Calculated properties

1. orthorhombic platinum silicide (Pnma), at 3 gigapascals: DFT-PBEsol lowest optical-branch frequency at the BZ center (negative for an imaginary mode) 17.67 cm⁻¹
2. InSc5N6 (P2/m), uniaxial strain ε = -2% along [010]: MACE-MPA-0 (machine-learned potential) lowest optical-branch frequency at the BZ center (negative for an imaginary mode) 127.7 cm⁻¹
3. ordered Cd0.5Zn0.5Te (R3m), -0.75% isotropic strain within the (0001) plane: MACE-MPA-0 (machine-learned potential) lowest optical-branch frequency at the BZ center (negative for an imaginary mode) 31.89 cm⁻¹
4. PtSnS3Se (P3m1), -2.4% isotropic strain within the (0001) plane: PBE+D3(BJ) lowest optical-branch frequency at the BZ center (negative for an imaginary mode) 25.54 cm⁻¹